compound; space group; case; functional; remark; result
Sr2Mg5Ag5; Pmmm; -; WC; -; density of states within about 0.4 eV of the Fermi level 0.498 states/eV per atom
Mg3Zn4S2Se5; R3m; As_S (next to 4 Zn), substituted fraction x = 1/6; LDA; doubtful: it includes the strain energy of another functional's geometry; substitution energy 2.82 eV